Calculated properties

* Sn6GeSi5 [Pm], Al substitutional on Sn (site 3 of 6), site fraction 1/12: DFT-HSE06 (remark: doubtful: it includes the strain energy of another functional's geometry) substitution energy 0.25 eV
* B3 lithium chloride, Zn substitutional on Li, site fraction 1/27: DFT-PBEsol substitution energy 3.82 eV
* D022 titanium trialuminide, As substitutional on Al (site 1 of 2), site fraction 1/27: DFT-PBEsol substitution energy -0.37 eV
* Cs3Ag2Cl3Br2 [Fmmm], Te substituting for Cl (next to 6 Cs), 1 in 9: DFT-r2SCAN substitution energy 3.27 eV
* Nb7Ru6B8 [P6/m], P substitutional on B (6-fold site), site fraction 1/16: MACE-MPA-0 (machine-learned potential) substitution energy -0.42 eV
* GdCoSi3 [I4mm], Al substitutional on Si (5-fold site), site fraction 1/15: DFT-HSE06 (remark: doubtful: it includes the strain energy of another functional's geometry) substitution energy 0.34 eV
* Ni3In [Pm-3m], Ru substituting for In, 1 in 8: AM05 (remark: doubtful: it includes the strain energy of another functional's geometry) substitution energy 0.41 eV
* BaLaAu2Zn2 [P-3m1], Ga substitutional on Zn, site fraction 1/8: AM05 (remark: doubtful: it includes the strain energy of another functional's geometry) substitution energy -0.46 eV
* lithium cadmium borate [P-6], In substitutional on Cd, site fraction 1/6: DFT-r2SCAN substitution energy 0.90 eV
* Fe11Si5 [Pm-3m], Ga substitutional on Fe (next to 8 Fe), site fraction 1/22: SevenNet-0 (machine-learned potential) substitution energy 0.16 eV
* La2RhIn8 [Cmmm], Hg substitutional on In (site 1 of 3), site fraction 1/24: DFT-HSE06 substitution energy 0.07 eV
* cesium calcium iodide [Cmcm], Te substitutional on I (5-fold site), site fraction 1/18: r2SCAN+D3(BJ) (remark: doubtful: it includes the strain energy of another functional's geometry) substitution energy 2.44 eV
* B11 TiAu, Pd substitutional on Ti, site fraction 1/16: PET-OMAD-S (machine-learned potential) substitution energy 0.70 eV
* Sc4AgCu2Zn [R-3m], Pt substituting for Cu, 1 in 8: DFT-r2SCAN substitution energy -2.36 eV
* zinc selenide, Te substitutional on Se, site fraction 1/16: r2SCAN+SOC substitution energy 0.74 eV
* AlSiCN [P3m1], Bi substitutional on Si, site fraction 1/18: DFT-HSE06 substitution energy 7.36 eV